Simulation summary

[PBEsol (partly with r2SCAN force constants) + T-matrix and Boltzmann transport] β-gallium sesquioxide, substitutional nickel on the gallium site, octahedral Ga site, charge -1, 2 unpaired electrons, no free-carrier scattering, averaged over directions (remark: the same calculation in r2SCAN missed its lab check on dopants that give free carriers; the defect's scattering is probably a little low; leaves out scattering by the defect's spin or reorientation): defect density threshold for 10% suppression of κph at T = 300 K = 3.8e+20 per cm³
[harmonic transition-state theory on rev-vdW-DF2] reaction cyclo[CH(SiCl)CHCHCHCH]* → (Cp)* + SiCl* on Ni/Si-terminated NiSi(010) (axes b < a < c) (remark: this method missed its lab check on barriers): base-10 logarithm of the forward reaction rate constant in s⁻¹ at 200 °C = 7.0, base-10 logarithm of the forward reaction rate constant in s⁻¹ at 300 °C = 8.1, base-10 logarithm of the forward reaction rate constant in s⁻¹ at 400 °C = 9.0, log10 of the site-normalized backward rate constant in s⁻¹ at unit coverages, 300 °C = 5.3
[r2SCAN+rVV10] Pca2₁ Hf0.5Zr0.5O2 with 6.25% Ti on the cation sites, (111) film, biaxial strain ε = +2%, one quasi-random cation arrangement in a Hf15Zr15Ti2O64 cell: effective coordination of Ti atoms = 5.5, average bond distance of Ti to its bonded neighbors = 1.985 Å, effective coordination of Hf atoms = 6.5, average bond distance of Hf to its bonded neighbors = 2.133 Å, effective coordination of Zr atoms = 6.6, average bond distance of Zr to its bonded neighbors = 2.149 Å
[LAK on r2SCAN geometries] amorphous InGaZnO4, In atom (neighbours O at 2.13, 2.17, 2.20 and 2.32 Å; nearest metal Zn at 2.97 Å; 2.26 Å from the defect) with the most spin in its sphere at an O vacancy (charge +1; the missing O was bonded to 2 In, 1 Ga and 1 Zn; nearest metals Zn at 2.2 Å, In at 2.3 Å, In at 2.3 Å, Ga at 2.5 Å and Zn at 3.3 Å) (remark: not checked against measurements; a learned potential made the glass; the structure isn't a minimum in HSE06; it may ionize in a larger cell; the isotropic part lacks core polarization; this form is never the stable one in HSE06): Fermi contact term for ¹¹⁵In = 4789 MHz, weakest principal hyperfine coupling to the indium-115 nucleus = 4704 MHz, second-strongest principal hyperfine coupling to the indium-115 nucleus = 4708 MHz, ¹¹⁵In hyperfine coupling tensor principal component (largest in magnitude) = 4956 MHz
[r²SCAN] ZrO2:(Sc,Nb) in the polar Pca2₁ phase, on 12.5% and 12.5% of cation sites respectively, zero pressure, one Zr24Sc4Nb4O64 SQS (remark: not checked against measurements): a-axis lattice constant = 5.268 Å, cell parameter b = 5.038 Å, c lattice parameter = 5.072 Å
[RPBE-D3//r2SCAN+rVV10] PhSH adsorbed on amorphous Si3N4 with 4.3 NH2 and 4.3 NH per nm², intact molecule, surface coverage 0.86 nm^-2 (remark: not checked against measurements; one small patch, and a learned potential made the glass; the surface is metastable, as it has a lower form): electronic adsorption energy ΔE_ads, exothermic negative = -0.84 eV
[transition-state theory on ωB97M-V//r2SCAN+rVV10] hydroxylated monoclinic ZrO2(-111) with 4.5 bridging OH nm⁻², reaction C4H10O3P* + H2O → BuPO3H2 + OH* at a full inhibitor layer of butylphosphonic acid (bound by BuPO3H2 + OH* → PC4H10O3* + H2O; 4.5 per nm²), in-plane cell area 1.33 nm², pressure of the gas 10 Pa (remark: r2SCAN+rVV10 missed its lab check on layers' densities and losses; other bonds change too; the reference surface relaxed to a lower form): −kB d ln k_des/d(1/T) of the gaseous product at 250 °C = 1.57 eV, log10(k_des/s⁻¹) of the gaseous product at 250 °C = 5.7
[ωB97M-V//ωB97X-D3(BJ)] dissociative attachment of a free electron to NbH5 (gas phase, products NbH4⁻ and H) (remark: not checked against measurements): thermochemical threshold at 0 K = 0.57 eV
[TASK] V_O–H complex near the a-Al2O3/a-InGa3Zn2O8 interface, 5.2 Å deep in a-Al2O3, measured from interface 1 (remark: one site in one model; the passivant doesn't stay bonded at the defect; the same calculation in HSE06 missed its lab check): defect level (+3/+1) above EV of a-InGa3Zn2O8 = 1.51 eV
[r²SCAN] initially bare W(110), then modified (added Cl: 4.7 per nm²), recoil ejection of Cl from the surface, kick along the outward normal to the Cl atom, which has 3 Cl-W bonds to the surface and is outermost, 0.85 nm² cell at 0 K (remark: this method missed its lab check on differences between elements' cohesive energies): energy required to fully detach neutral Cl without re-optimisation of any atomic positions = 4.26 eV
[r2SCAN-D4//ωB97X-D3(BJ)] gaseous Hf(MeCp)Me(OMe), name: methoxo(methyl)(methylcyclopentadienyl)hafnium (remark: not checked against measurements; more diffuse functions might bind the anion more): adiabatic electron affinity (AEA) = 0.13 eV, vertical photodetachment energy of the anion = 0.16 eV
[PBE0-D3(BJ)/SMD//B3LYP-D4 with 12 explicit outer waters] aqueous-phase deprotonation step [SnCl2(OH)2(H2O)2] → [SnCl2(OH)3(H2O)]⁻ + H⁺ (remark: the same calculation in ωB97M-V/SMD missed its lab check; the method's mean absolute error on like measurements is 2.2 log units): acid dissociation constant (pKa) at 25 °C = 1.2